Computed values

crystal & symmetry & system & theory & remark & result \\
\hline
Ca2AgGa3Ge4 & P-4m2 & - & LDA & - & electronic density of states near the Fermi level (within about 0.4 eV) 0.340 states/eV per atom \\
vanadium ruthenium silicide (VRu2Si) & P4/mmm & - & HISS & - & largest on-site spin moment 1.384 μ_B \\
Cu2Al3 & P-3m1 & Ag substituting for Al (11-fold site), 1 in 18 & r²SCAN+SOC & doubtful: it includes the strain energy of another functional's geometry & energy of substitution -0.1 eV \\
Sn3PtS3Se5 & P3m1 & Zr substituting for Pt, 1 in 4 & r²SCAN+rVV10 & - & a-axis length 3.737 Å; c 24.06 Å; average bond length at the dopant site (6 nearest neighbors) 2.665 Å; relative change in volume per atom 1.764 % \\
calcium lanthanum tin nitride (CaLa2SnN) & P4/mmm & neutral point defect V(Sn), supercell size: 30 atoms & r²SCAN & - & mean outward NN displacement Δr around the defect 0.043 Å; greatest distance moved by any host atom 0.084 Å \\
CrPt7 intermetallic & P-1 & - & r²SCAN & - & electronic density of states near the Fermi level (within about 0.4 eV) 1.163 states/eV per atom; spin polarisation near the Fermi level 30.06 %; largest on-site spin moment 2.994 μ_B \\
CoPt3Cu4 & C2 & - & HSE06 & - & net magnetic moment μ 0.4 μB per atom \\
LaNi3PtGa6 & Amm2 & - & SevenNet-0 (machine-learned potential) & - & polycrystalline transverse sound velocity 1.673 km s⁻¹; Debye temperature from elastic wave velocities 223.8 K \\
Ni6AlCu intermetallic & C2/m & - & r²SCAN+rVV10 & - & electronic density of states near the Fermi level (within about 0.4 eV) 0.879 states/eV per atom; spin polarisation near the Fermi level -60.19 %; largest on-site spin moment 0.662 μ_B \\
barium oxide (BaO2) & Cmce & neutral point defect V(O) (site 2 of 2), supercell size: 24 atoms & TASK & - & calculated max. energy gap near E_F 4.312 eV; calculated HOMO-LUMO gap 4.312 eV \\
Ru4Pd4SbAs3 & P-43m & - & PET-OMAD-S (machine-learned potential) & - & polycrystalline transverse sound velocity 2.424 km s⁻¹; Debye temperature from elastic wave velocities 320.5 K \\
Nb3Ru5Co2Ag2 intermetallic & Pm & neutral point defect C(i), 24-atom simulation cell, with respect to the elemental phases & r²SCAN & doubtful & E_f 0.5 eV \\
MnAl6Si2 & P-62m & (10-10) surface, 5.9 Å film & HSE06 & doubtful & spin polarisation near the Fermi level 14.17 % \\
lanthanum copper iridium germanide (LaCuIrGe2) & I-4m2 & (100) surface plane, slab thickness = 8.3 Å & r²SCAN+SOC & - & electronic density of states near the Fermi level (within about 0.2 eV) 0.557 states/eV per atom \\
SrPd4In intermetallic & F-43m & neutral point defect Pd(In), supercell size: 24 atoms & BEEF-vdW & - & electronic density of states near the Fermi level (within about 0.4 eV) 0.595 states/eV per atom \\
Ge3Se2S & Amm2 & - & rev-vdW-DF2 & - & electronic density of states near the Fermi level (within about 0.4 eV) 0.106 states/eV per atom; E_mix (ref. GeS and GeSe, both Amm2) 6.296 meV per atom \\
aluminum tin oxide (Al2SnO5) & Cmcm & neutral point defect V(O) (next to 2 Al and 1 Sn), 48-atom simulation cell, with respect to the elemental phases & HSE06 & - & E_f 3.8 eV \\
FeCoSn4 & I422 & (100) surface, 9.5 Å film & PBEsol & - & specific surface energy 1.1 J m⁻² \\
lutetium bismuth oxide (LuBiO3) & Pnma & point defect Sb(Bi), 12.5% Sb doping & HSE06 & - & calculated max. energy gap near E_F 3.926 eV; calculated HOMO-LUMO gap 3.926 eV \\
barium manganese carbide (BaMn2C2) & I4/mmm & - & r²SCAN-L & doubtful: it includes the strain energy of another functional's geometry & formation energy per atom -0.2 eV atom⁻¹ \\
Sn3PtS4Se4 & P1 & neutral point defect V(Se) (site 1 of 4), 24-atom simulation cell, with respect to the elemental phases & r²SCAN+rVV10 & doubtful: it includes the strain energy of another functional's geometry & E_f 1.7 eV \\
magnesium cadmium zinc telluride (Mg2CdZn2Te5) & I-4m2 & (100) surface plane, slab thickness = 6.7 Å & r²SCAN & - & conduction band minimum below the vacuum level 3.5 eV \\
Ni2SeTe2 & P-1 & (010) surface plane, slab thickness = 10.6 Å & PBEsol & - & electron work function 4.9 eV \\
Hf3Mn2Ir intermetallic & P4/mmm & - & MACE-MPA-0 (machine-learned potential) & - & compression modulus 149 GPa \\